We ran r2SCAN meta-GGA on Cl-doped amorphous Ga-Zn-O (one Cl_O, Ga:Zn = 2:1) (in place of an O atom that had two Ga neighbors at 1.83 and 1.84 Å and one Zn neighbor at 2.02 Å) (remark: a learned potential made the glass; not checked against measurements; one site in one model; includes a lasting rearrangement of the glass) and found that its ΔE_rxn of O vacancy filling (½Cl2 reference, charge 0 → +1, EF = EC, negative when favored) is -2.17 eV and its ΔE_rxn of O vacancy filling (½Cl2 reference, charge +2 → +1, EF = EC, negative when favored) is -3.05 eV.
We ran HSE06 hybrid DFT on F-doped amorphous Ga-Zn-O (one F_O, Ga:Zn = 1:2) (averaged across 3 sites where the replaced O has 4 Zn neighbours) (remark: a learned potential made the glass; not checked against measurements) and found that its ΔE_rxn of O vacancy filling (½F2 reference, charge 0 → +1, EF = EC, negative when favored) is -4.29 eV and its ΔE_rxn of O vacancy filling (½F2 reference, charge +2 → +1, EF = EC, negative when favored) is -5.01 eV.
We ran HSE06 hybrid DFT on F-doped amorphous Ga-Zn-O (one F_O, Ga:Zn = 5:1) (site-averaged) (remark: a learned potential made the glass; not checked against measurements; the sites that gave a value needn't be typical) and found that its ΔE_rxn of O vacancy filling (½F2 reference, charge 0 → +1, EF = EC, negative when favored) is -3.64 eV and its ΔE_rxn of O vacancy filling (½F2 reference, charge +2 → +1, EF = EC, negative when favored) is -5.17 eV.
When Cl on O's site in amorphous In-Ga-Zn oxide (In:Ga:Zn = 1:3:6) (at an O site originally bonded to Ga at 1.82 Å, Ga at 1.83 Å, Zn at 1.98 Å) is calculated with HSE06 hybrid DFT (remark: a learned potential made the glass; not checked against measurements; one site in one model; includes a lasting rearrangement of the glass), the ΔE_rxn of O vacancy filling (½Cl2 reference, charge 0 → +1, EF = EC, negative when favored) is -0.79 eV and the ΔE_rxn of O vacancy filling (½Cl2 reference, charge +2 → +1, EF = EC, negative when favored) is -2.19 eV.
When F-doped amorphous Ga-Zn-O (one F_O, Ga:Zn = 1:5) (O site, first-shell Zn at 1.93, 1.95, 1.95 and 2.02 Å in the undefected cell) is calculated with DD-PBE0 (remark: a learned potential made the glass; not checked against measurements; one site in one model), the ΔE_rxn of O vacancy filling (½F2 reference, charge +2 → +1, EF = EC, negative when favored) is -6.13 eV.